According to PBEsol, Pt12ZnGa3 (Im-3m) has a mass per unit volume of 18.49 g/cm³ and a density of states at the Fermi level of 0.74 per eV per atom.

At the r2SCAN level, YIr3C (No. 221) shows a magnetic moment of 0.00 μB/atom.

According to r2SCAN, Ti3Sn (No. 223) (spin-paired calculation) has a heat of formation of -0.31 eV per atom.

According to HSE06, BaIn2PoO6 (No. 146) has a heat of formation of -1.67 eV per atom.

At the r²SCAN+D4 level, Li6NCl3 (No. 87) shows a heat of formation of -1.42 eV per atom.

At the PBEsol level, Zr2PdN (No. 63) shows a heat of formation of -1.29 eV per atom.

At the r²SCAN+rVV10 level, Ge3Ir2Te3 (No. 148) shows an electron band mass of 0.36 m₀.

According to rev-vdW-DF2, Bi2In2P2Se3 (R3m) has a mass per unit volume of 6.18 g/cm³.

According to r2SCAN, LiSrFe4Si4 (No. 123) has a magnetic moment of 0.69 μB/atom.

According to PBEsol, for the best-conducting or the mean polarisation, half-Heusler MgPdSb (F-43m) (wavelength: 633, thickness: 10) has a lowest plasmon energy (best-conducting or mean polarization) of 1.97 eV.

At the a learned potential, harmonic, on a structure that the potential relaxed and DFT didn't level, KNaAl2B2O7 (No. 5) shows a frequency of the softest zone-centre optic mode with a machine-learning interatomic potential (negative when imaginary) of 53 cm^-1, a highest Γ-point phonon frequency without LO-TO splitting (machine-learning potential) of 1311 cm^-1, a lowest vibrational wavenumber among modes that double the unit cell (machine-learned force field, negative when imaginary) of -15 cm^-1 and a maximum phonon frequency (machine-learning potential) of 1437 cm^-1.

At the r2SCAN level, C14 VBe2 (P63/mmc) (remark: the magnetic order is undecided) shows a magnetic moment of 0.00 μB/atom.